When a Si dangling bond (backed by three O) with P in place of the Si near the interface of nitrided SiO2 on Si(001) (5.9 Å into the a-SiO2 from interface 1) is calculated with DFT-HSE06 (remark: one site in one model; shallow levels aren't counted), the stable charge across the gap of Si is 0.00 e.